r2SCAN+U gives In2Ni7Si8O26 in P-1, triclinic an enthalpy of formation of -2.32 eV per atom.